Crystal & Symmetry & Case & experimental value & Theory & Remark & Result \\
\hline
Sc4C3 & I-43d & (100) surface & - & r2SCAN & may be polar & surface energy 2.1 J/m² \\
CaCu4Al8 & I4/mmm & - & - & r²SCAN+rVV10 & - & density 4.36 g/cm³; energy above competing phases -8 meV/atom; cohesive energy 4.04 eV/atom; states at Fermi level 0.20 per eV per atom \\
dizirconium silicide & P-62m & - & - & r2SCAN & - & net moment 0.0 μB per atom \\
Zr2HfSb & I-4 & - & - & r2SCAN & - & density 8.76 g/cm³; energy above competing phases 21 meV/atom; cohesive energy 5.61 eV/atom; states at Fermi level 0.52 per eV per atom \\
CsBe4B3O9 & Pnma & (011) surface & - & r2SCAN & - & surface energy 0.8 J/m² \\
Ti2Ba3O7 & Fmm2 & - & - & the study of doping limits (r²SCAN, against HSE06's band edges) & - & n-type doping limit below the conduction-band bottom -0.76 eV; p-type doping limit above the valence-band top 1.20 eV; lower doping limit -0.76 eV \\
CaB2C2 & I4/mcm & - & - & r2SCAN & - & calculated band gap 0.7 eV \\
NbTi2O6 & P-31m & (10-11) surface & - & r2SCAN & - & work function 4.2 eV \\
Ir7Cr & Fm-3m & - & - & r2SCAN & - & shear modulus 229 GPa; Young's modulus 563 GPa \\
Zr7SnMo8O32 & I-4 & - & - & r²SCAN+U & - & net moment 0.3 μB per atom \\
CdAg2SiTeSe3 & Cm & neutral vacant Te site, Te-rich & - & r²SCAN+rVV10 & - & defect formation energy 1.8 eV \\
RhSbSe & P213 & - & - & r2SCAN & - & shear modulus 75 GPa; Young's modulus 187 GPa \\
Ti3B4 & Immm & - & - & r2SCAN & - & net moment 0.0 μB per atom \\
alpha-lithium boron nitride & - & neutral vacant N site & - & r2SCAN & - & change of the net moment by a vacancy 1 μB \\
Al2RhMn & P4/mmm & - & - & r2SCAN & - & energy of formation -0.7 eV per atom \\
inverse spinel MgGa2O4 & Imma & - & MgGa2O4 (spinel, Fd-3m): bulk modulus = 192 GPa (derived from measured elastic constants) & HSE06 & - & bulk modulus in HSE06 197 GPa; shear modulus in HSE06 102 GPa; Young's modulus in HSE06 261 GPa \\
thulium pentaphosphide & P21/m & - & - & r²SCAN+rVV10 & 4f moments left out & net moment 0.0 μB per atom \\
Al16Ni7Hf6 & Fm-3m & (110) surface, no spin & - & r2SCAN & - & surface energy 2.0 J/m² \\
wurtzite-kesterite ZnAg2SiS4 & - & neutral vacant S site & - & r²SCANh & - & change of the net moment by a vacancy 0.00 μB \\
magnesium pyroborate & P-1 & - & - & r2SCAN & - & bulk modulus 129 GPa \\
FeCu16Sr7O24 & Cm & - & - & r²SCAN+U & - & density 5.48 g/cm³; energy above competing phases 60 meV/atom \\
AgSn2Sb3 & Immm & (130) surface & - & r2SCAN & - & work function 4.4 eV \\
hafnium dodecaboride & Fm-3m & - & - & r²SCAN+rVV10 & - & density 5.12 g/cm³; energy above competing phases 52 meV/atom; cohesive energy 6.53 eV/atom; states at Fermi level 0.09 per eV per atom \\
In15Cd8PdGe8As32 & I-4 & (001) surface & - & r²SCAN+rVV10 & - & surface energy 0.9 J/m² \\